Simulation summary

formula & symmetry & case & theory & remark & result \\
\hline
rhombohedral BaBrPSr & #160 & (11-20) surface, 9.0 Å slab & LDA & - & ionization potential 3.49 eV \\
CuTiZrS4 & Imma & neutral Ti vacancy, 28-atom cell, from the pure elements & r2SCAN-L & doubtful: it includes the strain energy of another functional's geometry & formation energy 3.65 eV \\
tetragonal BiLa2Sb3Y2 & #139 & - & PBEsol & - & volume 31.6 Å³ per atom \\
MgCoB & P4/nmm & neutral Co-on-B antisite, 24-atom cell & PBEsol & - & density of states within about 0.4 eV of the Fermi level 0.534 states/eV per atom; spin polarisation near the Fermi level -29.59 %; net spin moment of the cell 2.794 μB; largest spin moment on one atom 1.400 μB \\
YbPt2B & P6222 & - & BEEF-vdW & - & density of states within about 0.4 eV of the Fermi level 0.370 states/eV per atom \\
monoclinic ordered Ga2Se1.5Te1.5 & #8 & - & PET-OMAD-S (machine-learned potential) & - & volume 27.6 Å³ per atom \\
Mg3VO4 & Pm-3m & neutral V-on-Mg antisite, 32-atom cell & r²SCAN & - & net spin moment of the cell 3 μB; largest spin moment on one atom 2.566 μB \\
Hf2NiSi2 & C2/m & (010) surface, 7.7 Å film & HSE06 & - & calculated band gap 0.00 eV \\